Simulation summary

We ran r2SCAN on Sr2Pd3Cu [P63/mmc] and found that its plasma frequency is 3.07 eV, its rms Fermi velocity is 4.54 ×10⁵ m/s, its resistivity times mean free path is 25.2 ×10⁻¹⁶ Ω m², its lowest plasma frequency is 2.93 eV, its highest plasma frequency is 3.32 eV and its resistivity times mean free path along best axis is 20.4 ×10⁻¹⁶ Ω m².

We ran r2SCAN+U on Cu₂F₃ [P1̄] and found that its theoretical band gap is 0.7 eV.

We ran r2SCAN on NaLuCu₂P₂ [P3̄m1] and found that its volume is 17 Å³/atom.

We ran HSE06 on Na₂CaZnBi₂ [Pmc2₁] and found that its theoretical band gap is 0.0 eV.

We ran r2SCAN on CaRh₆P₄ [P6̄m2] and found that its unscreened plasma energy of free electrons is 2.90 eV, its least unscreened plasma energy over polarisations is 2.85 eV, its lowest plasmon is 20.24 eV, its sunlight absorbed by an opaque piece is 49 %, its daylight through a 10 nm film is 22 % and its width of hyperbolic range is 0.00 eV.

We ran r2SCAN on CaY₂Pd [P4/mmm] and found that its net magnetic moment is 0.0 μB/atom.

When La₂MnNi₃P₄ [P4̄m2] is calculated with r2SCAN, the nearest neighbours (Ni–P) is 2.28 Å, the nearest neighbours (Mn–P) is 2.43 Å and the nearest neighbours (La–P) is 3.06 Å.

We ran r2SCAN on Pt2Ta9S6 [P-62m] (remark: metallic, and in good metals electrons carry most of the heat) and found that its bulk over shear modulus is 2.66, its longitudinal sound speed is 4.31 km/s, its transverse sound speed is 2.16 km/s, its mean sound speed is 2.42 km/s, its Debye temperature is 271 K and its minimum lattice thermal conductivity is 0.68 W/(m K).